Computed values

Crystal & Case & Theory & Remark & ¹⁷O quadrupole coupling C_Q (eQV_zz/h) [MHz] \\
\hline
low-density amorphous structure of InGaZnO4 at 4.75 grams per cubic centimetre & O atom (bonded to 1 Ga and 2 Zn; 3.13 Å from the defect) at an O vacancy holding two H (charge 0; as two H on metals; the missing O was bonded to 1 In, 1 Ga and 1 Zn; nearest metals Ga at 2.0 Å, Zn at 2.2 Å, In at 2.2 Å, Ga at 3.0 Å and Zn at 3.7 Å) & HSE06 on r²SCAN geometries & such values missed their lab check; a learned potential made the glass & 5.66 \\